When monoclinic scandium indium nitride Sc5In2N7 (C2/m, No. 12) (C2/m ordering, 48% unlike pairs) is calculated with PBE0 (remark: doubtful: it includes the strain energy of another functional's geometry), the energy difference ΔE with respect to the C2/m arrangement having 38% dissimilar-atom pairs is 4.751 meV/atom.